Simulation summary

V6MnIn (space group Pm-3) / DFT-r2SCAN / bulk modulus: 156 GPa